Calculated properties

* Eu2Ir2I in P-6m2, #187: DFT (r2SCAN) A({0001})/A_total from the Wulff construction 47 %
* EuCu2Te2 in P-3m1, #164, face: (0 0 1): r²SCAN+rVV10 A({0001})/A_total from the Wulff construction 26 %
* Na2ThP2 in P-3m1, #164, face: (0 0 1): DFT (r2SCAN) A({0001})/A_total from the Wulff construction 51 %
* GdOCl in P-6m2, #187, face: (0 0 1): DFT (r2SCAN) A({0001})/A_total from the Wulff construction 43 %
* EuZn2P2 in P-3m1: DFT (r2SCAN) A({0001})/A_total from the Wulff construction 16 %
* YPt2TlP2 in P-3m1, face: (0 0 1): DFT (r2SCAN) A({0001})/A_total from the Wulff construction 58 %
* EuZn2Sb2 in P-3m1, #164: r²SCAN+rVV10 A({0001})/A_total from the Wulff construction 19 %